With HSE06, we obtain for PuGe2 (C2/c) (+1.5% uniaxial strain along [001]) a net spin moment of 0.0 μB per atom.

With PBEsol, we obtain for HfTaV2O8 (C2/m) a net spin moment of 0.2 μB per atom.

Calculations on Fe6Si (R-3m) (at a pressure of 5 GPa) with PBEsol yield a net spin moment of 1.6 μB per atom.

As measured, CoCr0.25Ga0.75 (alloy) at ambient pressure has a saturation moment per atom of 0.35 μB (0 K, quenched, bulk magnetic measurements). Calculations on CrCo4Ga3 (P4/mmm) (at a pressure of 12 GPa) with LDA yield a net spin moment of 0.4 μB per atom.